Computed values

Task: estimate the ωB97M-V//ωB97X-D3(BJ) result for the gas-phase dissociation RhCp(CNMe) → Rh(CNMe) + Cp (CNMe: methyl isocyanide) (remark: not checked against measurements; a ground state's spin is unsure).
Answer: bond dissociation energy at 0 K 2.86 eV

Task: estimate the ωB97M-V//ωB97X-D3(BJ) result for AlCl(PH3)(g) dissociating to AlCl(g) and PH3(g) (remark: not checked against measurements).
Answer: bond dissociation energy at 0 K 0.09 eV